First-principles data

[PBE] RhPt (space group R-3m, no. 166), (0001) biaxial strain, ε = +1.6%: density of states within about 0.2 eV of the Fermi level = 1.775 states/eV per atom, mean Fermi velocity = 4.063 10⁵ m/s, mean in-plane stress, positive in tension = 6.637 GPa
[r²SCAN] ZnY₆Ag (space group P-6m2, no. 187): density of states within about 0.2 eV of the Fermi level = 0.956 states/eV per atom
[PW91] NiW (space group R-3m, no. 166), in the NiFe lattice: density of states within about 0.2 eV of the Fermi level = 0.846 states/eV per atom, mean Fermi velocity = 5.388 10⁵ m/s, largest spin moment on one atom = 0.000 μB
[LDA] VNbN₂ (space group P-3m1, no. 164): density of states within about 0.2 eV of the Fermi level = 0.445 states/eV per atom, mean Fermi velocity = 2.796 10⁵ m/s, shear modulus (Hill average) = 216.8 GPa, Young's modulus (Hill average) = 540.6 GPa, elastic constant C11 = 538.2 GPa, elastic constant C12 = 257.0 GPa
[r²SCAN] rock-salt hafnium(III) nitride: density of states within about 0.2 eV of the Fermi level = 0.296 states/eV per atom, mean Fermi velocity = 11.13 10⁵ m/s, shear modulus (Hill average) = 169.0 GPa, Young's modulus (Hill average) = 425.1 GPa, elastic constant C11 = 633.0 GPa, elastic constant C12 = 121.7 GPa; vs measured: shear modulus = 141 GPa (isotropic average), Young's modulus = 498 GPa (rock salt, orientation average from single-crystal elastic constants), C11 = 679 GPa (rock salt), C12 = 119 GPa (rock salt)
[PBEsol] ReSSe, sheet: density of states within about 0.2 eV of the Fermi level = 0.535 states/eV per atom
[revTPSS] NbW3 (space group Cmmm): density of states within about 0.2 eV of the Fermi level = 0.392 states/eV per atom, mean Fermi velocity = 7.504 10⁵ m/s
[LDA] Fe₄Co₃Pd (space group Cmmm, no. 65): density of states within about 0.2 eV of the Fermi level = 1.096 states/eV per atom, spin polarisation near the Fermi level = -72.58 %, largest spin moment on one atom = 2.780 μB
[PBE] Heusler MnFe₂Si: density of states within about 0.2 eV of the Fermi level = 1.018 states/eV per atom, mean Fermi velocity = 1.324 10⁵ m/s, spin polarisation near the Fermi level = 97.67 %, largest spin moment on one atom = 2.430 μB
[r2SCAN+SOC] HfVN₂ (space group P-6m2, no. 187): density of states within about 0.2 eV of the Fermi level = 0.664 states/eV per atom, mean Fermi velocity = 3.594 10⁵ m/s
[PBEsol+D3(BJ)] Sn2SSe2Te (space group P3m1), +2% biaxial strain in the (0001) plane: density of states within about 0.2 eV of the Fermi level = 0.226 states/eV per atom
[PBEsol] NbMoAs2 (space group Pmm2), +2% biaxial strain in the (010) plane: density of states within about 0.2 eV of the Fermi level = 0.450 states/eV per atom, mean Fermi velocity = 3.585 10⁵ m/s, energy relative to the unstrained cell = 9.547 meV/atom, mean in-plane stress, positive in tension = 4.632 GPa
[revPBE] B2 PdCu (space group Pm-3m) (remark: doubtful): density of states within about 0.2 eV of the Fermi level = 0.657 states/eV per atom
[PBE] InGe (space group F-43m), at 4 GPa: density of states within about 0.2 eV of the Fermi level = 0.611 states/eV per atom, mean Fermi velocity = 7.538 10⁵ m/s
[LAK] Ti₃Pb₃S₂O₂ (space group C2, no. 5): density of states within about 0.2 eV of the Fermi level = 0.390 states/eV per atom, spin polarisation near the Fermi level = 0.32 %, largest spin moment on one atom = 0.898 μB
[rSCAN] Ti₃AlO₆ (space group R3, no. 146): density of states within about 0.2 eV of the Fermi level = 0.564 states/eV per atom
[r²SCAN] Al₂Cu (space group C2/m, no. 12), ε_biax = +1% in the (001) plane, all other strains zero: density of states within about 0.2 eV of the Fermi level = 0.264 states/eV per atom, energy relative to the unstrained cell = 2.087 meV/atom, mean in-plane stress, positive in tension = 2.376 GPa
[PBE] RuCoSi₂ (space group P4/mmm, no. 123), 3 GPa: density of states within about 0.2 eV of the Fermi level = 0.452 states/eV per atom
[LDA (VWN)] hcp metallic silver: density of states within about 0.2 eV of the Fermi level = 0.286 states/eV per atom, mean Fermi velocity = 12.90 10⁵ m/s
[PW91] Pb₂RuNbO₆ (space group P4/mmm, no. 123): density of states within about 0.2 eV of the Fermi level = 0.275 states/eV per atom, spin polarisation near the Fermi level = -51.95 %, largest spin moment on one atom = 0.822 μB
[WC] ordered MnS₀.₅Te₀.₅ (space group R-3m, no. 166) (remark: doubtful): density of states within about 0.2 eV of the Fermi level = 0.246 states/eV per atom
[PBEsol] CuBiTe2 (space group P3m1): density of states within about 0.2 eV of the Fermi level = 0.406 states/eV per atom, mean Fermi velocity = 4.109 10⁵ m/s
[PBEsol] Pd₄GeHf (space group P-6m2, no. 187): density of states within about 0.2 eV of the Fermi level = 0.588 states/eV per atom
[PBE] Co₃Rh (space group P-6m2, no. 187): density of states within about 0.2 eV of the Fermi level = 1.036 states/eV per atom, mean Fermi velocity = 3.107 10⁵ m/s, spin polarisation near the Fermi level = -30.38 %, largest spin moment on one atom = 1.791 μB